DFT results

compound	space group	theory	remark	result
1L-yttrium oxyiodide/1L-zirconium nitride iodide	-	r2SCAN+rVV10 with HSE06 band edges	this method failed a lab check: barrier for holes	hole barrier from the lower sheet into the upper 1.49 eV
Ag(111) on Sr-ended SrHfO3(010) (orthorhombic perovskite structure)	-	r2SCAN+rVV10	this method failed a lab check: a work of adhesion's change between two substrates	work of separation 0.710 J/m²; work of adhesion (at most twice the metal's surface energy) 0.714 J/m²; contact angle 115 degrees
bismuth–silicon(100) interface	-	r2SCAN with HSE06 band edges	-	electron barrier 0.581 eV; hole barrier 0.538 eV
cubic barium oxide (100)/orthorhombic calcium manganite (010)	-	r2SCAN+rVV10	-	work of separation 3.03 J/m²; shortest distance across 1.94 Å; interface dipole -3.99 eV
Ni$_2$HfSb	P6$_3$/mmc	DFT (PBEsol)	-	volume 15 Å³/atom
cubic ScPt(110) contact to trigonal thulium oxysulfide (0001)	-	r2SCAN+rVV10 with HSE06 band edges	this method failed a lab check: a barrier's change between two metals on one substrate; 4f levels left out	electron barrier 1.26 eV; hole barrier 2.88 eV
ScTiAs	P4/nmm	r2SCAN meta-GGA	-	energy of formation -1.1 eV/atom
silica(001) (I-42d)/cubic gallium arsenide (100) heterostructure	-	r2SCAN+rVV10 with HSE06 band edges	-	valence offset (film less substrate) -3.99 eV; conduction offset (film less substrate) 2.53 eV
cubic aluminum arsenide (110)/cubic germanium telluride (100)	-	r2SCAN+rVV10	-	work of separation 0.552 J/m²; shortest distance across 2.54 Å; interface dipole 0.323 eV
rhombohedral strontium nitride bromide (10-14)/cubic lead sulfide (110)	-	r2SCAN+rVV10	-	work of separation 0.725 J/m²; shortest distance across 2.35 Å; interface dipole -1.58 eV
I41/amd Sn(101) on Fm-3m Au(100), fit 3	-	r2SCAN+rVV10	-	work of separation 1.83 J/m²; shortest distance across 2.68 Å; contact potential -0.748 eV
interface of In$_{0.9375}$Ga$_{0.0625}$As$_{0.9375}$Sb$_{0.0625}$ with In$_{0.75}$Ga$_{0.25}$As$_{0.8125}$Sb$_{0.1875}$ grown on InAs(001)	-	HSE06 + SOC	-	electron barrier from the first layer into the second 0.0887 eV; hole barrier from the first layer into the second -0.126 eV; calculated first layer's gap 0.202 eV; calculated second layer's gap 0.164 eV
rutile iridium oxide (110)/post-perovskite CaPtO$_3$(011)	-	r2SCAN+rVV10	this method failed a lab check: work of separation	work of separation 2.34 J/m²
interface of In$_{0.1875}$Al$_{0.375}$Ga$_{0.4375}$As with GaSb$_{0.1875}$As$_{0.8125}$ grown on GaAs(001)	-	HSE06 + SOC	-	electron barrier from the first layer into the second -0.166 eV; hole barrier from the first layer into the second -0.445 eV; calculated first layer's gap 1.60 eV; calculated second layer's gap 0.989 eV
rhenium–aluminum arsenide (001) interface	-	r2SCAN meta-GGA	-	interface energy 1.71 J/m²
a-Al$_{0.8}$Ho$_{0.2}$O$_{1.5}$/gallium nitride	-	r2SCAN with hybrid band edges	a learned potential made the glass; this method failed a lab check: barrier for electrons; 4f levels left out	electron barrier 2.41 eV